amorphous SiO2 with 4.1 OH per nm², reaction O-H* + CoCp2 → O-Co(C5H5)* + CpH (CoCp2 = bis(cyclopentadienyl)cobalt), 1.45 nm² cell by r²SCAN+rVV10 (remark: this method missed its lab check on barriers; a spin crossing wasn't calculated; one patch of a glass that a learned potential made; other bonds change too; the slab has a lower form) -> ΔE‡ (from the adsorbed state) 0.92 eV, transition-state energy referenced to the reactants at infinite separation 0.02 eV
H/Si0.5Ge0.5(100)-(2×1) at a coverage of one H on each dimer atom, etch step (*Si)Si(OH)3 + H2O(g) → *SiH + Si(OH)4(g) (H2O breaking the last Si-Si back bond; once the site has reacted with 2 H2O), Si center with initial d(Si–O) = 1.63, 1.64, 1.65 Å and d(Si–Si) = 2.36 Å, breaking the 2.36 Å bond, cell area 1.22 nm² by HSE06-D3(BJ)//r²SCAN+rVV10 (remark: r2SCAN+rVV10 missed its lab check on barriers; one random arrangement of the alloy) -> intrinsic activation barrier (referenced to the adsorbed reactants) 1.50 eV, ΔE‡ measured from the separated reactants 1.07 eV
Si(100)-(2×1), with one F on each dimer atom, etch step (*Si)SiF3 + HF(g) → *SiH + SiF4(g) (HF breaking the last Si-Si back bond; once the site has reacted with 2 F2), 1.18 nm² cell by ωB97M-V//r²SCAN+rVV10 (remark: r2SCAN+rVV10 missed its lab check on barriers) -> ΔE‡ relative to the adsorbed state 1.68 eV, energy of the TS referenced to the separated reactants 1.41 eV, reverse barrier from the adsorbed products 3.29 eV, maximum energy climb along the path through desorption, from any state to a later one 1.68 eV
pristine (100) surface of TiN, reaction Ru(tmm)(CO)3 → Ru(tmm)(CO)2* + CO* (Ru(tmm)(CO)3 = tricarbonyl(trimethylenemethane)ruthenium) at a full inhibitor layer of hexanethiol (bound by HexSH → C6H13S* + ½ H2; 5.6 per nm²), less one molecule per cell,, 1.78 nm² surface unit cell by rev-vdW-DF2//r²SCAN+rVV10 (remark: not checked against measurements; a higher saddle may lie on the way; from a constrained structure, not a true saddle; its electronic state is in doubt) -> ΔE‡ (from the adsorbed state) 2.63 eV
bare β-Si3N4(0001), reaction Hf(NMe2)4 → Hf(NMe2)3* + NMe2* (dissociative adsorption), 1.50 nm² cell by RPBE//r²SCAN+rVV10 (remark: r2SCAN+rVV10 missed its lab check on barriers; a higher saddle may lie on the way; the saddle may be that of another motion) -> transition-state energy relative to the adsorbed state 0.67 eV, apparent barrier referenced to separated reactants -1.86 eV